First-principles data

Compound & Symmetry & System & Method & Result \\
\hline
BiSb3Te6 & R3m & - & r2SCAN+rVV10 & average volume per atom 34 A^3/atom \\
lanthanum chromate(V) (LaCrO4) & P21/c & (001) slab & r2SCAN+rVV10 & electron affinity (semilocal DFT) 4.80 eV; ionisation potential from a semi-local functional 5.11 eV \\
C$_3$TaTi$_5$ & C2/m, #12 & He$_{i}$ defect & r2SCAN & E$_{bind}$ (single He interstitial) -2.32 eV; volume occupied by a single inserted He atom 2.5 Å^3; change in total magnetic moment of the cell on adding one He atom 0.00 μ_B \\
(11-23)-oriented Al$_3$FeLu$_2$ surface & R-3m, #166 & - & r2SCAN & γ$_{surf}$ 1.5 J/m2 \\
(010)-oriented InScTe$_3$ surface & Cmc2$_1$, #36 & - & r2SCAN+rVV10 & electron affinity (semilocal DFT) 4.66 eV; ionisation potential from a semi-local functional 5.31 eV \\
Ca$_3$Ni$_4$O$_{32}$S$_8$Zn & C2/m, #12 & - & r2SCAN+U & average volume per atom 12 A^3/atom \\
Co$_3$Ni$_9$Ti$_4$ & P-6m2, #187 & - & r2SCAN & maximum local moment m$_{max}$ 1.17 μ_B; spontaneous magnetization 0.17 T; modulus of the electron spin polarization P(E$_F$) 68 %; min(E$_{non}$-FM) − E$_{FM}$ 8 meV per magnetic atom \\
Al$_2$Mg$_2$S$_3$Te$_2$ & P-3m1, #164 & neutral V$_{S}$ defect & r2SCAN & change in net magnetic moment per vacancy 0.00 μ_B \\
Se$_3$SrZr & Pnma, #62 & - & r2SCAN+rVV10 & average volume per atom 26 A^3/atom \\
(10-1)-oriented Ba$_2$SiTe$_4$ surface & P2$_1$/m, #11 & - & r2SCAN+D3 & ionisation potential from a semi-local functional 4.13 eV; electron affinity (semilocal DFT) 2.67 eV \\
IrTiZn & P6$_3$/mmc, #194 & - & r2SCAN & average volume per atom 14 A^3/atom \\
MgBe2P2 & P-3m1 & - & HSE06 & theoretical VBM–CBM gap 1.3 eV \\
CaAl2SiN4 & I-42m & - & r2SCAN & energy of the self-trapped hole level above the valence band maximum 1.33 eV; stabilisation energy of the self-trapped hole relative to the delocalised hole 0.48 eV \\
Ta3In & Pm-3n & - & PBEsol & net magnetic moment μ 0.0 Bohr magnetons per atom \\
(12-1)-oriented Bi$_{15}$GaO$_{24}$ surface & P1, #1 & - & r2SCAN & γ$_{surf}$ 0.2 J/m2 \\
O3-CrKO$_2$ & - & - & HSE06 & theoretical VBM–CBM gap 4.8 eV \\